Simulation summary

Compound  Space group  Theory  Bulk elastic modulus [GPa]
TiAgAl2  I-4m2, #119  SevenNet-0 (machine-learned potential)  91